Relaxed structures from a DFT study of the gas-phase silylation Cu(iPr-amd) + SiH2Cl2 → Cu(SiHCl2) + HiPr-amd; HiPr-amd: N,N'-diisopropylacetamidine, iPr-amd: N,N'-diisopropylacetamidinate

They can include metastable forms and fragments. Learned potentials proposed many of the starting structures.

The products' complex (8 C, 2 Cl, 1 Cu, 19 H, 2 N and 1 Si atoms, singlet), relaxed in ωB97X-D3(BJ):
33
pbc="F F F"
Cu -0.699 1.29 0.474
C 0.271 -2.331 -1.745
H -0.032 -2.018 -2.754
H -0.457 -3.074 -1.387
H 1.251 -2.821 -1.819
C 0.323 -1.142 -0.809
N -0.682 -0.352 -0.599
C -1.954 -0.56 -1.309
H -1.994 -1.57 -1.744
C -2.073 0.463 -2.439
H -1.246 0.357 -3.159
H -2.035 1.486 -2.029
H -3.025 0.343 -2.98
C -3.107 -0.44 -0.314
H -3.136 0.571 0.129
H -2.995 -1.165 0.506
H -4.072 -0.62 -0.814
N 1.523 -0.966 -0.212
C 1.887 0.046 0.783
H 1.472 1.012 0.445
C 1.327 -0.291 2.164
H 1.524 0.534 2.866
H 1.795 -1.21 2.553
H 0.238 -0.446 2.132
C 3.405 0.19 0.799
H 3.692 0.979 1.509
H 3.888 -0.75 1.119
H 3.79 0.465 -0.195
Cl -1.04 2.615 3.801
Si -0.502 3.074 1.819
H -1.113 4.421 1.641
H 2.222 -1.661 -0.41
Cl 1.552 3.572 1.978
